Calculated properties

With RPBE-D3//r²SCAN+rVV10, we obtain for ZnEt2 adsorbed on fluorinated α-Al2O3(0001), with 5.1 terminal F and 5.1 bridging F per nm² (molecularly adsorbed at 0.73 per nm²) (remark: not checked against measurements; at best metastable, as a reacted form is lower in r2SCAN+rVV10; a bond of the surface opens) an adsorbate binding energy Eb (more negative = stronger binding) of -0.50 eV.
Calculations on the reaction Ru(dmpd)2* + O* → Ru(CH3C(CH)CHC(CH2)CH3)(dmpd)* + OH* on Ru(0001) precovered with 7.5 O per nm² (1.59 nm² cell, dmpd: 2,4-dimethylpentadienyl) with optB88-vdW//rev-vdW-DF2 (remark: the same calculation in rev-vdW-DF2 missed its lab check on clean surfaces' barriers) yield a transition-state energy relative to the separately adsorbed reactants of 1.33 eV.
With r2SCAN, we obtain for interstitial H in amorphous InGaZnO4 (cooling rate of 270 × 10¹² K/s) (in charge state +1, bonded as H–O(Zn)2(Ga) with O–Zn 1.97, 2.06 Å and O–Ga 2.10 Å, next O 1.76 Å from H) (remark: a learned potential made the glass; this method's wavenumbers just missed their lab check) a harmonic O-H stretching frequency of 3367 cm⁻¹, an O–H bond length of 0.984 angstrom and a QTAIM charge of H of 0.61 e.
Calculations on polar Pca2₁ HfO2 containing Sc on 12.5% of cation sites together with compensating O-site vacancies on 3.12% of O sites (in-plane cell vectors of the polar phase's (001) plane scaled by 0% biaxial strain, own orientation of lowest energy, one special quasi-random Hf28Sc4O62 cell) with PBEsol (remark: not checked against measurements) yield a total energy relative to the ferroelectric orthorhombic (Pca2_1) film of 0.0 meV per formula unit.
Calculations on migration of the Ni interstitial in hafnon (hafnium silicate) (path: the lowest for long-range travel along one line, charge 0) with HSE06 (remark: not checked against measurements) yield an E_mig of 0.15 eV, a migration volume (positive if pressure raises the barrier) of 0.0 Å³, a rate of change of the diffusion barrier with equibiaxial tensile strain in the (001) plane of -18 meV/%, a minimum strain derivative of the migration barrier over orientations, uniaxial stress along [100] (tensile strain positive) of -9 meV/% and an upper limit over orientations of the slope of hopping barrier versus tensile strain, uniaxial loading along [100] of -8 meV/%.
With harmonic transition-state theory on RPBE//rev-vdW-DF2, we obtain for AlI3(ad) → AlI2(ad) + I(ad) on Al/Rh-terminated RhAl(110) precovered with PF3 at 3.0 × 10¹⁴ cm⁻² (surface cell area 1.01 nm²) (remark: a bond is so stretched that an adsorbate may be little more than its pieces; an adsorbed state may be short-lived; it may split as it lands; the layer rearranges into a higher form than its reference, and a lower one may exist; no saddle, as the path falls straight to the products; may be too fast, as any rise to the separated fragments isn't counted) a log10 kf(200 °C) in s⁻¹ of 10.6, a log10 kf(300 °C) in s⁻¹ of 11.0 and a log10 kf(400 °C) in s⁻¹ of 11.2.
Calculations on the aqueous cleavage of the Si-Si bond of Si(NH2)3-SiH3 (a cluster model of silicon-rich nitride) by OH⁻ (3 further explicit waters, etchant at 1 mol/L, associative path) with ωB97M-V/C-PCM//B3LYP-D4 (remark: this method missed its lab check) yield a Gibbs free energy of activation ΔG‡ at 25 °C for the greatest climb from the reactants or any previously reached minimum of 58.4 kJ mol⁻¹ and a base-10 logarithm of the per-bond Eyring rate in s⁻¹ at 25 °C and an etchant concentration of 1 mol L⁻¹ of 2.6.
With r²SCAN+rVV10 with HSE06 band edges, we obtain for Ta on Ge's site in Ge4Se3S (P-1) (an ordered alloy, on the 2i site with 1 S + 2 Se neighbours at a mean 2.53 Å) (remark: a charge may not be stable) a highest stable charge state of 3 e and a lowest stable defect charge state of -2 e.
With ωB97M-V//r²SCAN+rVV10, we obtain for the reaction CoH* + Cl* → CoHCl(g) at the added Co atom (originally bonded to 4 Cl) on CoCl2(10-14) with one added CoCl2 unit (1.49 nm² cell) (remark: not checked against measurements; a structure isn't fully relaxed) a desorption energy of the etching product of 1.47 eV.
With optB86b-vdW, we obtain for a bilayer of BiTeI (Te-Bi-I from the bottom) on BiTeI (I-Bi-Te from the bottom) in AcB CbA stacking (stacking listed bottom to top, anions in uppercase) (remark: not checked against measurements) a calculated band-gap energy of 1.2 eV.
With r²SCAN molecular dynamics, we obtain for the recoil ejection of Br from the surface of aluminum (111) (clean starting surface, added bromine coverage 3.6 nm⁻²) (kick along the outward normal to the Br atom, which has 1 Br-Al bond to the surface and is outermost, 0.83 nm² cell at 0 K, one trajectory after a recoil of 3.5 eV, the departing fragment being the kicked atoms with any ligands that hung on them, less any that have broken away) a μ of the departing fragment within its integration spheres at 21.15 fs of 0.00 μ_B, a μ of the departing fragment within its integration spheres at 39.6 fs of 0.00 μ_B, a μ of the departing fragment within its integration spheres at 66.87 fs of 0.00 μ_B, a μ of the departing fragment within its integration spheres at 107.4 fs of 0.00 μ_B, a μ of the departing fragment within its integration spheres at 150.17 fs of 0.00 μ_B and a μ of the departing fragment within its integration spheres at 193.02 fs of 0.00 μ_B.
With rev-vdW-DF2//r²SCAN+rVV10, we obtain for the etch step (*N)2(*NH)Si(OH) + HF(g) + H2O(g) → (*N)2SiF(OH)···*NH2 + H2O(g) (HF adding across the Si-N back bond (to *NH), with H2O as the proton's relay) on (0001) surface of β-Si3N4 terminated by NH2 (6.0 nm⁻²) and NH (6.0 nm⁻²) (1.50 nm² surface cell) (remark: r2SCAN+rVV10 missed its lab check on barriers; a better way to the gas may need less; a proton is already shared or passed in the adsorbed state) an effective activation energy Ea,eff (largest rise from any state to any subsequent state, desorption included) of 1.97 eV.
With RPBE on r²SCAN geometries, we obtain for a Be_{N} center in cubic tungsten mononitride (Pm-3m) (chemical-potential range limited by precipitation of the pure elements or by vacancies forming spontaneously, without other compounds as competing phases) (remark: not checked against measurements) a solution energy of Be under W-rich conditions, relative to bulk Be of 1.03 eV and a solution energy of Be under N-rich conditions, relative to bulk Be of 1.50 eV.
With HSE06, we obtain for an O vacancy near the interface of SiO2-on-Si(001) (structure model 3) (at a depth of 5.6 Å in amorphous SiO2 from interface 1, 2-fold coordinated by Si) (remark: one site in one model; includes a wider rearrangement of the stack; not converged with the cell's size; this method missed its lab check) an effective correlation energy U (negative for negative-U behavior), charge state +1 of -2.89 eV.
With optB88-vdW//rev-vdW-DF2, we obtain for SiBrI2 adsorbed on Si-terminated HfSi(210) (axes b < c < a) (remark: the same calculation in rev-vdW-DF2 missed its lab check; some starts fell apart, so it may be short-lived) a formation energy (gas-phase reference states: HBr, SiH4, HI, H2) of -4.75 eV.
Calculations on an O atom (bonded to C and Ti) of intact adsorbed Ti(OMe)4 on clean (111) surface of rhodium (surface coverage 1.01 nm⁻²) with r²SCAN ΔSCF on r²SCAN+rVV10 geometries (remark: not checked against measurements) yield a core-level O 1s binding-energy shift (relative to O bonded to C and Ti in gaseous Ti(OMe)4, after adding the adsorbate-free surface's work function) of -1.01 eV, an initial-state part of the O 1s shift (relative to O bonded to C and Ti in gaseous Ti(OMe)4, after adding the adsorbate-free surface's work function) of 1.03 eV and a final-state (screening) part of the O 1s shift (relative to O bonded to C and Ti in gaseous Ti(OMe)4, after adding the adsorbate-free surface's work function) of -2.04 eV.